formula & symmetry & method & colour CIELAB (L*) & colour CIELAB (a*) & colour CIELAB (b*) & colour CIELAB (C*) \\
\hline
CaCu2GeSi & I4mm & DFT-r2SCAN & 67 & 3 & -5 & 6 \\
Th$_4$Sb$_3$N$_4$ & Amm2, No. 38 & DFT-r2SCAN & 70 & -9 & 5 & 11 \\
Cr4AlSi & P4/mmm & DFT-r2SCAN & 77 & 0.00 & -3 & 3 \\
MgRh$_2$Ga & Fm$\bar{3}$m, No. 225 & DFT-r2SCAN & 76 & -1 & 3 & 3 \\
PdAuZn & I4mm & DFT-r2SCAN & 84 & 3 & 8 & 9 \\
HfSbSe4 & C2/m & r2SCAN+rVV10 & 65 & -2 & 5 & 6 \\
Zr$_6$FeAu$_2$ & P$\bar{6}$2m, No. 189 & DFT-r2SCAN & 79 & 2 & 0.00 & 2 \\
Y$_2$Mg$_3$Ni$_2$ & C2/m, No. 12 & DFT-r2SCAN & 79 & 4 & -2 & 5 \\
CaZn$_2$In$_2$ & I4/mmm, No. 139 & DFT-r2SCAN & 81 & 4 & -3 & 5 \\
Y2PdPtIn4 & Amm2 & DFT-r2SCAN & 78 & 2 & 2 & 2 \\
HfZrC2 & R-3m & DFT-r2SCAN & 72 & 1 & 5 & 5 \\
ordered Cr$_2$Ga$_{0.5}$Al$_{0.5}$ & P4/mmm, No. 123 & DFT-r2SCAN & 77 & -3 & -1 & 3 \\
YSc2Ru3 & P4/mmm & DFT-r2SCAN & 71 & -6 & 4 & 7 \\
geversite (platinum diantimonide) & - & DFT-r2SCAN & 81 & -1 & -1 & 2 \\
RhPdZn$_6$ & P4/mmm, No. 123 & DFT-r2SCAN & 76 & 17 & 8 & 19 \\
NbVCAs & P63mc & DFT-r2SCAN & 77 & 2 & 6 & 6 \\